Computed values

We ran r2SCAN+rVV10 on amorphous tin indium silicon oxide (Sn0.56In0.27Si0.17O1.865) (remark: a learned potential made the glass) and found that its ρ is 5.964 g/cc, its elastic modulus (E) is 118 GPa, its average cation CN is 5.49, its average bond distance is 2.038 Å and its formation energy E_f is -1.95 eV/atom.

We ran r2SCAN+rVV10 on amorphous zirconium hafnium yttrium oxide (Zr0.34Hf0.33Y0.33O1.835) (remark: a learned potential made the glass) and found that its ρ is 6.698 g/cc, its elastic modulus (E) is 143 GPa, its average cation CN is 6.48, its average bond distance is 2.185 Å and its formation energy E_f is -3.77 eV/atom.

When amorphous Si27.8Zr7.8O50.9N13.5 is calculated with r2SCAN+rVV10 (remark: a learned potential made the glass), the ρ is 3.198 g/cc, the elastic modulus (E) is 101 GPa, the average cation CN is 4.36, the average bond distance is 1.784 Å and the formation energy E_f is -2.63 eV/atom.

When amorphous Te-Ge (45 at.% Ge, balance Te) is calculated with r2SCAN+rVV10 (remark: a learned potential made the glass), the ρ is 5.544 g/cc, the elastic modulus (E) is 27.6 GPa, the mean coordination number ⟨r⟩ is 2.92, the average bond distance is 2.727 Å and the formation energy E_f is 0.0606 eV/atom.

When amorphous Sb-Se (44 at.% Se, balance Sb) is calculated with r2SCAN+rVV10 (remark: a learned potential made the glass), the ρ is 5.541 g/cc, the elastic modulus (E) is 23.8 GPa, the mean coordination number ⟨r⟩ is 2.70, the average bond distance is 2.730 Å and the formation energy E_f is -0.0908 eV/atom.

We ran r2SCAN+rVV10 on amorphous Al58Zr23B19 oxide (remark: a learned potential made the glass) and found that its ρ is 3.769 g/cc, its elastic modulus (E) is 146 GPa, its average cation CN is 4.91, its average bond distance is 1.871 Å and its formation energy E_f is -3.19 eV/atom.

When amorphous W-Mo-Zr (21 at.% Mo and 12 at.% Zr, balance W) is calculated with r2SCAN (remark: a learned potential made the glass), the ρ is 14.93 g/cc, the mean coordination number ⟨r⟩ is 12.8, the average bond distance is 2.929 Å and the formation energy E_f is 0.347 eV/atom.

We ran r2SCAN+rVV10 on amorphous Te-Ge-Se-As (24 at.% Ge, 24 at.% Se and 10 at.% As, balance Te) (remark: a learned potential made the glass) and found that its ρ is 4.945 g/cc, its elastic modulus (E) is 18.4 GPa, its mean coordination number ⟨r⟩ is 2.61, its average bond distance is 2.557 Å and its formation energy E_f is -0.0161 eV/atom.

We ran r2SCAN on amorphous W-Y-Al (20 at.% Y and 12 at.% Al, balance W) (remark: a learned potential made the glass) and found that its ρ is 12.65 g/cc, its mean coordination number ⟨r⟩ is 12.3, its average bond distance is 2.993 Å and its formation energy E_f is 0.320 eV/atom.

We ran r2SCAN+rVV10 on amorphous lanthanum barium hafnium oxide (La0.73Ba0.17Hf0.1O1.465) (remark: a learned potential made the glass) and found that its ρ is 6.311 g/cc, its elastic modulus (E) is 72.2 GPa, its average cation CN is 6.27, its average bond distance is 2.473 Å and its formation energy E_f is -3.56 eV/atom.

We ran r2SCAN+rVV10 on amorphous zinc germanium gallium oxide (Zn0.67Ge0.25Ga0.08O1.29) (remark: a learned potential made the glass) and found that its ρ is 5.074 g/cc, its elastic modulus (E) is 76.6 GPa, its average cation CN is 4.19, its average bond distance is 1.925 Å and its formation energy E_f is -1.66 eV/atom.

When amorphous hafnium aluminum tantalum oxide (Hf0.65Al0.24Ta0.11O1.935) is calculated with r2SCAN+rVV10 (remark: a learned potential made the glass), the ρ is 8.068 g/cc, the elastic modulus (E) is 146 GPa, the average cation CN is 5.87, the average bond distance is 2.035 Å and the formation energy E_f is -3.54 eV/atom.

We ran a learned potential on amorphous As-Se-Ge (41.5 at.% Se and 11.5 at.% Ge, balance As) and found that its ρ is 4.321 g/cc, its atomic number density ρ0 is 34.09 atoms/nm³ and its average coordination is 2.718.

When amorphous tantalum bismuth oxide (Ta0.71Bi0.29O2.21) is calculated with r2SCAN+rVV10 (remark: a learned potential made the glass), the ρ is 8.107 g/cc, the elastic modulus (E) is 78.6 GPa, the average cation CN is 5.78, the average bond distance is 2.077 Å and the formation energy E_f is -2.67 eV/atom.

When amorphous (Ti0.46Hf0.27Zr0.27)O2 is calculated with r2SCAN+rVV10 (remark: a learned potential made the glass), the ρ is 5.981 g/cc, the elastic modulus (E) is 132 GPa, the average cation CN is 6.20, the average bond distance is 2.047 Å and the formation energy E_f is -3.51 eV/atom.

When amorphous Ge-Te-Ga-Se (27 at.% Te, 23 at.% Ga and 22 at.% Se, balance Ge) is calculated with r2SCAN+rVV10 (remark: a learned potential made the glass), the ρ is 5.158 g/cc, the elastic modulus (E) is 34.5 GPa, the mean coordination number ⟨r⟩ is 3.23, the average bond distance is 2.577 Å and the formation energy E_f is -0.205 eV/atom.